Calculated properties

Q: What does the DFT code (rVV10) give for TON-type SiGeO4 with 9 CF2 bridges?
A: The stiffness under even strain is 31.6 GPa, the static permittivity is 4.58 and the density is 2.71 g/cm³.

Task: estimate the r²SCAN-D4 result for SiO2 in the CHA framework with CH2 at 2 bridging sites.
Answer: stiffness under even strain 45.2 GPa and binding of H2O 35.9 kJ/mol

Q: What does PBE-D4 give for ZSM-22-type SiO2 (TON) with 12 CF2 linkages?
A: The stiffness under even strain is 44.6 GPa, the static permittivity is 3.98 and the binding of H2O is 30.1 kJ/mol.

Task: estimate the PBE-D4 result for Zn-ZIF (2-Cl, 4-H, 5-H).
Answer: stiffness under even strain 8.42 GPa, static permittivity 2.08 and largest sphere that fits 11.1 Å